DFT results

Task: estimate the DFT (r2SCAN) result for the (11-22) surface of YRh5 (P6/mmm).
Answer: work function Φ 4.3 eV

Q: What does r²SCAN+rVV10 give for monoclinic Ag<sub>2</sub>In<sub>2</sub>SeS<sub>3</sub> (C2)?
A: The E<sub>form</sub> is -0.5 eV atom⁻¹.

Task: estimate the DFT (r2SCAN) result for YPd2In (Fm-3m).
Answer: Allen-Dynes logarithmic average frequency ω<sub>ln</sub> calculated with the r2SCAN functional 7.1 meV, clean-limit London penetration depth (r2SCAN) 43 nm, intrinsic coherence length ξ<sub>0</sub> from r²SCAN 454 nm, superconducting gap variation over the Fermi surface (r2SCAN) 49 % and r2SCAN-calculated λ × mean-squared phonon energy 55 meV²

Task: estimate the DFT (r2SCAN) result for PdCd2Ga (P63/mmc).
Answer: E<sub>form</sub> -0.3 eV atom⁻¹

Q: What does DFT (r2SCAN) give for orthorhombic AgCd<sub>2</sub>InS<sub>4</sub> (Pmn2<sub>1</sub>)?
A: The atomic volume is 25 A^3/atom.

Q: What does DFT (r2SCAN) give for Ba2TiS4 (Pnma)?
A: The shear modulus is 11 GPa and the E is 29 GPa.

Q: What does r²SCAN+rVV10 give for Bi6TeO12 (R-3)?
A: The net magnetic moment μ is 0.0 μB/atom.

Q: What does DFT (r2SCAN) give for monoclinic YScO<sub>2</sub>(O<sub>2</sub>) (Cm) (remark: without LO-TO splitting)?
A: The highest Γ-point phonon frequency is 905 cm-1.

Task: estimate the r²SCAN+rVV10 result for orthorhombic Y<sub>3</sub>Bi<sub>2</sub>Te (Immm).
Answer: transparency bandwidth above the lowest plasmon energy 0.01 eV, bandwidth of hyperbolic dispersion 0.00 eV, metric chroma (C*) 2, lightness L* 67, CIE a* -1 and yellowness (b*) -2

Q: What does r²SCAN0 give for orthorhombic SrCd<sub>3</sub>O<sub>4</sub> (Cmmm) (remark: without LO-TO splitting)?
A: The highest Γ-point phonon frequency is 512 cm-1.

Task: estimate the phonons alone in r²SCAN, at 300 K result for orthorhombic Nb<sub>2</sub>BN (Cmcm).
Answer: electron λ<sub>mfp</sub> (300 K, r2SCAN) 8.0 nm

Task: estimate the DFT (r2SCAN) result for orthorhombic nickel orthotitanate (Cmmm).
Answer: calculated band gap 2.1 eV

Task: estimate the DFT-PBEsol result for B2 ScZn (wavelength: 555, thickness: 200).
Answer: smallest eigenvalue of the plasma frequency tensor 4.50 eV, intermediate principal plasma energy normalized to the largest 1, R at 555 nm 50 %, plasmonic quality factor −ε<sub>1</sub>/ε<sub>2</sub> at 555 nm 0.00, lightness L* 76 and CIE a* 2

Task: estimate the Boltzmann equation in the hybrid HSE06 result for AlV3O9 (C2/c).
Answer: relative coherence contribution to the lattice thermal conductivity at room temperature (BTE, HSE06) 44.18 %, ratio of the largest to the smallest principal lattice thermal conductivity at room temperature calculated with the HSE06 hybrid functional 1.16, phonon thermal conductivity κ<sub>ph</sub> at room temperature in the direction of poorest heat conduction, calculated with HSE06 1.72 W/(m K), HSE06 average phonon linewidth-to-frequency ratio at room temperature 5.8 % and mean phonon thermal conductivity at room temperature from Boltzmann transport with the HSE06 hybrid functional 1.88 W/(m K)

Task: estimate the DFT (r2SCAN) result for monoclinic Ca<sub>4</sub>Cu (C2/m).
Answer: D<sub>calc</sub> 2.08 g/cm³, formation energy with respect to competing phases 0 meV/atom, crystal binding energy relative to isolated atoms 2.50 eV atom⁻¹ and density of states at the Fermi level 0.97 per eV per atom

Q: What does r²SCAN, with independent particles give for hexagonal TaMnGe (P-62m)?
A: The k<sub>film</sub>(193 nm) is 2.07, the thin-film refractive index (n) at λ = 193 nm is 2.17 and the absorber thickness for OD = 3 at λ = 193 nm is 51 nm.